DFT results

formula; space group; method; calculated band gap [eV]
triclinic Zr15MnCa16O48; P-1, #2; r2SCAN0; 5.11
rhombohedral Zr4NaTe8; R-3m, #166; r2SCAN meta-GGA; 0.00
orthorhombic Sn3Ti7O20; Cmmm, #65; HSE06 hybrid DFT; 3.30
monoclinic HAsO3; P21/c, #14; HSE06 hybrid DFT; 5.99
triclinic ordered LaSe1.75S0.25; P1, #1; r2SCAN+rVV10; 0.32
triclinic Mn3Na2O7; P-1, #2; HSE06 hybrid DFT; 3.52
tetragonal BeAg2SiSe4; I-4, #82; DD-r2SCANH with spin-orbit coupling; 2.71
SnMo31S64; P-6m2; HSE06 hybrid DFT; 0.47
Tl3GdI6; P21/c; HSE06 hybrid DFT; 3.66
tetragonal TaCu2AgSe4; P-42m, #111; DD-RSH-CAM with spin-orbit coupling; 2.86
Mg7Al22O40; Cm; HSE06 hybrid DFT; 5.65
tetragonal Ga3Ru; P42/mnm, #136; r2SCAN+rVV10; 0.54
tetragonal In2AgLiTe4; I-4, #82; HSE06+D3; 1.86
orthorhombic HgGeS; Pmmn, #59; HSE06 hybrid DFT; 0.00
triclinic K16Na16Te16SeO47; P1, #1; HSE06 hybrid DFT; 4.32
Fe13Sn3; Pm-3m; r2SCAN meta-GGA; 0.00